formula, system, method, remark, "core-level Ti 2p3/2 binding energy (from the vacuum level of the adsorbate-free surface, calibrated to one measured line) [eV]"
bare (110) surface of rutile TiO2, "surface Ti atom (bonded to 5 O, and to N of the adsorbate; 1.2 Å below the adsorbate-free surface's top heavy atom; one of 2 alike) beside the adsorbed product of the step N2H4 → NHNH2* + H* (N2H4 dissociates at a bond to H), surface concentration Γ = 0.87 nm⁻²", PBEsol ΔSCF on r2SCAN+rVV10 geometries, "its calibration, in a metal, may not carry over; the product may have lower forms; less sure for a transition metal in a compound", 463.20
hydroxylated monoclinic ZrO2(-111) surface (4.5 bridging OH/nm²), "Ti atom (in C6H18N3Ti; bonded to 3 N, and to 2 O of the surface) of the adsorbed product of the step O-H* + Ti(NMe2)4 → O-Ti(NMe2)3* + HNMe2, surface concentration Γ = 0.75 nm⁻²", r2SCAN ΔSCF on r2SCAN+rVV10 geometries, "its lab check passed, but had no case like this; its calibration, in a metal, may not carry over; the product may have lower forms; less sure for a transition metal in a compound", 460.80